Computed values

According to Boltzmann equation in PET-MAD, on a structure that the potential relaxed and DFT didn't, Ga₂ZnSiSb₄ (#121) (temperature: 300) has a four-phonon scattering fraction for heat-carrying phonons at room temperature (BTE, MLIP) of 13.7 %, a mean free path above which phonons carry half of the heat at room temperature (Boltzmann transport, machine-learned potential) of 876.9 nm, a κ_lat (a axis, 300 K, MLIP-BTE) of 30.51 W/(m·K), a lattice thermal conductivity κ_b at room temperature from BTE calculations with an ML potential of 30.51 W/(m·K) and a c-axis phonon thermal conductivity κ_ph at room temperature (Boltzmann transport equation, MLFF) of 29.69 W/(m·K).

At the r2SCAN level, GaNi₈Co₇ (#139) shows a bulk modulus of 212 GPa.

At the r2SCAN+rVV10 level, a (10-17) slab of Ta₃Sc₂CoBa₆O₁₈ (#166) (spin-paired calculation) shows a surface energy of 1.43 J m-2.

According to r2SCAN, NbLiN₂ (#122) has a ρ of 4.05 g/cc and a cohesive energy of the solid of 5.45 eV/atom.

At the r2SCAN level, Ba₂C₇N₂ (#164) shows a signed spin polarisation of the current (majority +, minority −) of 0.00 %, a minimum plasma energy ħω_p over all directions of 0.71 eV, a highest Drude plasma frequency along any direction of 4.60 eV, a resistivity scaling figure of merit ρ_0 × λ of 30.9 10⁻¹⁶ Ω m², a best-axis resistivity scaling figure of merit ρ_0 × λ of 21.2 10⁻¹⁶ Ω m² and a ρ_0λ along the worst transport axis of 380.9 10⁻¹⁶ Ω m².

At the r2SCAN+rVV10 level, SiSF₈ (#146) shows a volume of 14.3 A^3/atom.

When CuAl0.5Ga0.5Se2 (alloy) is measured, the band gap is 2.21 eV (single crystal, 10 K, from A exciton series, wavelength-modulated reflectivity). At the HISS level, AlGaCu₂Se₄ (#82) shows a calculated electronic band gap at the HISS level of 2.28 eV and a calculated difference between the lowest direct and fundamental band gaps (E_dir − E_g) in HISS of 0.00 eV.

According to r2SCAN, OsMn₂N (#187) has a net magnetic moment μ of 0.00 Bohr magnetons per atom.

At the r2SCAN level, Ga₄Ca₃O₉ (#35) shows a modulus of rigidity (G) of 44 GPa and a Young's modulus E of 115 GPa.

At the r2SCAN level, ZnWN2 (P63/mmc) shows a lattice thermal conductivity along the a axis at room temperature from the Boltzmann transport equation with r2SCAN of 22.28 W/(m·K), a lattice contribution to the thermal conductivity along b at room temperature (Boltzmann transport, r2SCAN meta-GGA) of 22.28 W/(m·K), a κ_L along c at room temperature (r2SCAN-BTE) of 6.91 W/(m·K), a Λ_50 at room temperature (phonon BTE, r2SCAN) of 20.3 nm, a lattice contribution to the thermal conductivity at room temperature (directional average, single isotope per element, r2SCAN + BTE) of 18.24 W/(m·K) and a Γ_4ph/Γ_total of heat-carrying phonons at room temperature (r2SCAN, BTE) of 20.3 %.

At the r2SCAN level, Ga₆GeAs₄Te₅ (#44) shows a ρ of 5.45 g/cc, a decomposition energy (negative if stable) of 41 meV atom⁻¹ and a cohesive energy of the solid of 3.06 eV/atom.

According to linear response in r2SCAN, Al₄Ga₂Ag₃ (#164) (spin-orbit: if heavy) has an electron-phonon coupling parameter λ_el-ph of 0.45.